First-principles data

- chalcopyrite CdGeAs2, +1.5% uniaxial deformation along [110]: GAM lowest optical-branch frequency at the BZ center (negative for an imaginary mode) 47.69 cm^-1
- D022 VAl3, -1.6% uniaxial deformation along [100]: HSE06 lowest optical-branch frequency at the BZ center (negative for an imaginary mode) 229.0 cm^-1
- Rb2YBiS4 (P2/m), external pressure of 4 GPa: HSE06 lowest optical-branch frequency at the BZ center (negative for an imaginary mode) 57.23 cm^-1
- Ti2ZnN MAX phase, -1% (0001) biaxial strain: PBEsol lowest optical-branch frequency at the BZ center (negative for an imaginary mode) 84.09 cm^-1
- Ga5B3P8 (R3m): PBEsol lowest optical-branch frequency at the BZ center (negative for an imaginary mode) 48.16 cm^-1, average lattice thermal conductivity at 300 K 27.97 W/m-K, lattice contribution to the thermal conductivity normal to the c axis at 300 K 29.95 W/m-K, c-axis κ_lat at 300 K 24.02 W/m-K, directionally averaged lattice thermal conductivity at 300 K without isotope scattering 29.36 W/m-K
- BaCuZnSn (R3m): SevenNet-0 (machine-learned potential) lowest optical-branch frequency at the BZ center (negative for an imaginary mode) 35.91 cm^-1
- ordered In0.5Ga0.25Al0.25As0.75P0.25 (Cm), -1% (001) biaxial strain: HSE06 lowest optical-branch frequency at the BZ center (negative for an imaginary mode) 53.19 cm^-1
- Sn4S7Se (R3m): PET-OMat-S (machine-learned potential) lowest optical-branch frequency at the BZ center (negative for an imaginary mode) 61.37 cm^-1, average lattice thermal conductivity at 300 K 4.748 W/m-K, lattice contribution to the thermal conductivity normal to the c axis at 300 K 4.614 W/m-K, c-axis κ_lat at 300 K 5.018 W/m-K, directionally averaged lattice thermal conductivity at 300 K without isotope scattering 4.819 W/m-K
- delta′-NbN (P63/mmc): PBEsol lowest optical-branch frequency at the BZ center (negative for an imaginary mode) 178.2 cm^-1
- PbSi2CGe2 (P3m1), +1% (11-20) biaxial strain: r2SCAN lowest optical-branch frequency at the BZ center (negative for an imaginary mode) 60.55 cm^-1
- CdZn4Se4Te (R3m), -1.6% biaxial strain in the (11-20) plane: Stillinger-Weber (force field) lowest optical-branch frequency at the BZ center (negative for an imaginary mode) 37.43 cm^-1
- Ru, +3% uniaxial deformation along [11-20], cell otherwise fixed: r2SCAN lowest optical-branch frequency at the BZ center (negative for an imaginary mode) 188.1 cm^-1
- AlB2-type CrB2 (P6/mmm), +2.25% shear strain between [1-100] and [11-20]: HISS lowest optical-branch frequency at the BZ center (negative for an imaginary mode) 447.3 cm^-1
- Cs3KRb2Au3I3 (Cm): r2SCAN lowest optical-branch frequency at the BZ center (negative for an imaginary mode) 28.78 cm^-1, ⟨ε∞⟩ 3.101, orientationally averaged refractive index in the long-wavelength limit 1.761
- ZrNbAl4 (F-43m), -0.5% (001) biaxial strain: r2SCAN lowest optical-branch frequency at the BZ center (negative for an imaginary mode) 158.5 cm^-1
- HfZrNbTe6 (P3m1), -0.8% (0001) biaxial strain: r2SCAN+rVV10 lowest optical-branch frequency at the BZ center (negative for an imaginary mode) 19.87 cm^-1
- NiAl7 (C2/m): PBEsol lowest optical-branch frequency at the BZ center (negative for an imaginary mode) 72.94 cm^-1, λ 0.457, electronic MFP λe (T = 300 K) 9.424 nm
- TiNb2Al9 (Fmmm), external pressure of 7.5 GPa: r2SCAN lowest optical-branch frequency at the BZ center (negative for an imaginary mode) 138.4 cm^-1
- BaGe2O5 (C2/c): HSE06 lowest optical-branch frequency at the BZ center (negative for an imaginary mode) 16.33 cm^-1
- RbBa2TaO5 (Immm), -1.6% biaxial strain in the (010) plane: r2SCAN lowest optical-branch frequency at the BZ center (negative for an imaginary mode) 59.45 cm^-1, ⟨ε∞⟩ 3.884, orientationally averaged refractive index in the long-wavelength limit 1.971
- NiAg4Cu2 (I4/mmm): PBEsol lowest optical-branch frequency at the BZ center (negative for an imaginary mode) -38.97 cm^-1
- SnPb3STeSe2 (Pmm2), -1% uniaxial strain along [100]: PBEsol lowest optical-branch frequency at the BZ center (negative for an imaginary mode) 26.56 cm^-1
- ordered LiMg0.5Hg0.5F3 (R3), +3% uniaxial deformation along [0001]: r2SCAN lowest optical-branch frequency at the BZ center (negative for an imaginary mode) 100.5 cm^-1, ⟨ε∞⟩ 2.374, orientationally averaged refractive index in the long-wavelength limit 1.541, birefringence (ne − no) -0.010
- BaLa2Ga3 (P4/mmm), keeping the CaLa2Ga3 lattice: PBEsol lowest optical-branch frequency at the BZ center (negative for an imaginary mode) 62.07 cm^-1